| formula | symmetry | case | functional | remark | result |
|---|---|---|---|---|---|
| orthorhombic CSi3 | Fmm2, orthorhombic | - | optB88-vdW | - | N(E) within ~0.2 eV of E_F 0.061 states/eV per atom |
| cubic BaSrNiAsO6 | F-43m, cubic | +2% uniaxial deformation along [001] | DFT (LDA) | doubtful | N(E) within ~0.2 eV of E_F 0.487 states/eV per atom |
| cubic perovskite SrVO3 | - | - | PW91 | - | N(E) within ~0.2 eV of E_F 0.341 states/eV per atom |
| trigonal HfZrTiN3 | P3m1, trigonal | +2.4% biaxial strain parallel to (0001) | optB88-vdW | - | N(E) within ~0.2 eV of E_F 0.369 states/eV per atom |
| Pt | Fm-3m | - | optB88-vdW | doubtful | N(E) within ~0.2 eV of E_F 1.901 states/eV per atom |
| tetragonal NiY2O4 | I4/mmm, tetragonal | - | r2SCAN+rVV10 | - | N(E) within ~0.2 eV of E_F 0.057 states/eV per atom; spin polarisation near the Fermi level -1.14 %; maximum site-projected spin moment 1.642 Bohr magnetons |
| AsTe | P63/mmc | started as wurtzite | r2SCAN+D3(BJ) | doubtful | N(E) within ~0.2 eV of E_F 0.532 states/eV per atom |
| orthorhombic ZrTiN | Cmmm, orthorhombic | +1% uniaxial deformation along [010] | DFT (LDA) | - | N(E) within ~0.2 eV of E_F 0.574 states/eV per atom |